DFT results

- Sr5InGa5 (space group P-6m2), neutral He(i) center, 33 atoms per supercell: HSE06 density of electronic states g(E) within roughly 0.4 eV on either side of the Fermi level 0.431 states/eV per atom
- Fe2Ni (001) (space group Cmcm), 6.8-Å-thick slab: PBEsol density of electronic states g(E) within roughly 0.2 eV on either side of the Fermi level 1.055 states/eV per atom, electron spin polarization in an energy window around EF -59.91 %, maximum site-projected spin moment 2.906 μ_B